{"compound": "Hf2ZrNbN4", "space_group": "P3m1, trigonal", "method": "MACE-MPA-0 (machine-learned potential)", "lowest optical phonon at the zone centre (negative if imaginary) [cm⁻¹]": 94.97}
{"compound": "CuCNSe", "space_group": "P63mc, hexagonal", "system": "on the lattice of CuCNS", "method": "r²SCAN", "lowest optical phonon at the zone centre (negative if imaginary) [cm⁻¹]": -29.98, "mean electronic relative permittivity": 5.048, "long-wavelength refractive index (mean over directions)": 2.247, "birefringence (extraordinary less ordinary index)": 0.513}